Computed values

* GeH4 (C2/c): mTASK optical transition energy (median) 7.624 eV
* BiCs6SbSe6 (R3m), on the lattice of Cs6BiSbTe6: PBEsol optical transition energy (median) 4.860 eV
* high-pressure clinoenstatite (magnesium metasilicate), +2% biaxial strain in the (100) plane: revTPSS optical transition energy (median) 12.46 eV
* AgLaCaSe3 (P2_1/m): r2SCAN optical transition energy (median) 5.194 eV
* B-type yttrium sesquioxide, at 5 GPa: r2SCAN optical transition energy (median) 9.657 eV
* MgAl2SnO6 (P-3m1), at 1.5 GPa: r²SCAN+D3(BJ) optical transition energy (median) 10.79 eV
* Hf2ZrSiSe8 (P-42m): mBJ optical transition energy (median) 3.867 eV
* SnHgAg2S2Se2 (C2): HSE06 (remark: doubtful) optical transition energy (median) 4.553 eV
* AgAuK2Te2 (C2/m): PBEsol optical transition energy (median) 3.745 eV, harmonic mean of the directional hole effective masses 0.693 mₑ
* InMg2SbO6 (R3): PBEsol optical transition energy (median) 8.567 eV
* beta-PbO (Pbcm), +1% uniaxial strain along [010]: r²SCAN+rVV10 optical transition energy (median) 5.293 eV, E_strain 0.088 meV/atom, stress along the uniaxial loading direction (positive for tension) 0.379 GPa
* trilithium nitride (Cmcm): PBEsol optical transition energy (median) 4.856 eV, ΔE relative to Pm-3m -11.42 meV/atom
* Sn2Ca3GeF18 (R32), on the lattice of Sr3Sn2GeF18: r2SCAN optical transition energy (median) 13.94 eV
* InSc2Y2N5 (Imm2): HSE06 optical transition energy (median) 6.213 eV
* Hg3PbS2Se2 (Cmm2): HSE06+BSE optical transition energy (median) 3.292 eV
* β-MoSi2 (P6222), -0.5% uniaxial strain along [11-20]: mTASK optical transition energy (median) 3.960 eV
* SnHf2S4Se2 (P3m1), -0.75% biaxial strain in the (0001) plane: r²SCAN+D3(BJ) optical transition energy (median) 5.064 eV, E_strain 1.489 meV/atom, avg. in-plane stress (+ = tension) -1.280 GPa
* ZnO (F-43m), +2.25% shear strain between [110] and [001]: PBEsol optical transition energy (median) 4.813 eV, E_strain 1.208 meV/atom, shear stress component 1.439 GPa
* BaNiCl6 (R-3m), at 1 GPa: BEEF-vdW optical transition energy (median) 1.281 eV
* LaAlSe2 (Cm), at 3 GPa: G0W0+BSE optical transition energy (median) 3.403 eV
* Cd2Pb2SeTe3 (Amm2): r²SCAN+rVV10 optical transition energy (median) 3.880 eV
* NiBaSe2O8 (R-3): HSE06 (remark: doubtful: the result may have an error that comes from the set-up or the analysis) optical transition energy (median) 13.12 eV
* cinnabar mercury(II) telluride, -2.4% uniaxial strain along [0001]: r2SCAN optical transition energy (median) 2.965 eV, E_strain 1.803 meV/atom, stress along the uniaxial loading direction (positive for tension) -0.715 GPa
* α-TeO2 (P41212), +2% biaxial strain in the (001) plane: HSE06+BSE optical transition energy (median) 5.676 eV